Pb<sub>8</sub>Te (001) surface in I4/mmm, 10.0 Å film; r2SCAN+SOC (remark: doubtful: it includes the strain energy of another functional's geometry); surface formation energy: 0.23 J/m²
V<sub>5</sub>Se<sub>4</sub> (101) surface in I4/m, 12.3 Å film; r²SCAN (remark: doubtful: the cells may differ in a second way, such as a distortion that only some of them made, so their differences needn't come from the stated change); surface formation energy: 1.25 J/m²
Co<sub>2</sub>ZnSi (110) surface in P4/mmm, 7.6 Å film; r²SCAN; surface formation energy: 2.08 J/m²
ordered Rb<sub>0.2</sub>Na<sub>0.8</sub>I (010) surface in C2/m, 4.6 Å film; DFT-LDA (remark: doubtful: it includes the strain energy of another functional's geometry); surface formation energy: 0.23 J/m²